First-principles data

Calculations on the (001) facet of ZrO2 [P4_2/nmc] (slab: large) with the study of adsorption in HSE06+D4 (starting from r2SCAN's structures) yield an adsorption energy of F by HSE06+D4 of 1.36 eV.